DFT results

[PBEsol] Ga1 Mn1 [Pm-3m]: net moment = 0.90 μB/atom
[LDA] CsCl-type MnHg [Pm-3m], -3% biaxial strain parallel to (111): net moment = 0.00 μB/atom
[PBEsol] spinel CuV2S4, under an applied pressure of 4.5 GPa: net moment = 0.00 μB/atom
[PBEsol] Nd2 Ni1 O4 [I4/mmm]: net moment = 0.80 μB/atom